DFT results

WS2, isolated sheet
functional: PET-MAD-S 1.6+D3(BJ) (machine-learned potential)
remark: without LO-TO splitting
highest optical phonon frequency at Γ: 412 cm⁻¹

HfCo3P2 (space group P6/mmm)
functional: DFT-PBE
remark: without LO-TO splitting
highest optical phonon frequency at Γ: 437 cm⁻¹

MgZnO2 (space group P3m1), ε_biax = +1% in the (11-20) plane
functional: MACE-MPA-0 (machine-learned potential)
remark: without LO-TO splitting
highest optical phonon frequency at Γ: 501 cm⁻¹

Sn3STe2 (space group P-3m1)
functional: WC
remark: without LO-TO splitting
highest optical phonon frequency at Γ: 182 cm⁻¹